The complex formed by nitrogen at the oxygen position and a copper interstitial defect in low quartz (silicon(IV) oxide) (q = +2, S = 1, approximate C1 symmetry) was studied in HSE, where its total net spin on copper atoms equals 0.76 electrons, its total net spin on nitrogen atoms equals 0.93 electrons, its total net spin on oxygen atoms equals 0.30 electrons and its total net spin on silicon atoms equals 0.00 electrons.
Copper at the hafnium position in HfZrO4 (hafnium zirconate) (#7) (polar orthorhombic, layer-by-layer Hf/Zr ordering on (001), defect charge -2, total spin 1/2, defect point group ≈ C1) was studied in DD-PBE0 on HSE06 geometries, where its total net spin on copper atoms equals 0.75 electrons, its total net spin on hafnium atoms equals 0.01 electrons, its total net spin on oxygen atoms equals 0.24 electrons and its total net spin on zirconium atoms equals 0.00 electrons.
Within DD-PBE0 on HSE06 geometries, copper at the indium position in c-diindium trioxide (defect charge -1, S = 1/2, In position (6 × O, d_avg = 2.19 Å), ~C2 point symmetry) is found to have a total net spin on copper atoms of 0.75 electrons, a total net spin on indium atoms of 0.00 electrons and a total net spin on oxygen atoms of 0.25 electrons.
Copper at the titanium position in rutile (titanium(IV) oxide) (q = 0, S = 3/2, approximately C1 symmetry) was studied in HSE (remark: a lower, rearranged state exists), where its total net spin on copper atoms equals 1.10 electrons, its total net spin on oxygen atoms equals 1.93 electrons and its total net spin on titanium atoms equals -0.03 electrons.
Copper at the gallium position in wurtzite gallium mononitride (#186) (spin-3/2 defect with charge +1 in a roughly C_3v configuration) was studied in PBEsol on HSE06 geometries, where its total net spin on copper atoms equals 0.79 electrons, its total net spin on gallium atoms equals 0.07 electrons and its total net spin on nitrogen atoms equals 2.15 electrons.
Copper at the hafnium position in baddeleyite-type hafnium(IV) oxide (q = -2, S = 1/2, approximately C1 symmetry) was studied in HSE, where its total net spin on copper atoms equals 0.75 electrons, its total net spin on hafnium atoms equals 0.01 electrons and its total net spin on oxygen atoms equals 0.24 electrons.
Within r²SCAN on HSE06 geometries, copper at the titanium position in antiferrodistortive strontium titanium trioxide (q = -1, S = 1, approximate C1 symmetry) (remark: some of the distortion may be the host's own) is found to have a total net spin on copper atoms of 1.02 electrons, a total net spin on oxygen atoms of 0.91 electrons, a total net spin on strontium atoms of -0.02 electrons and a total net spin on titanium atoms of 0.09 electrons.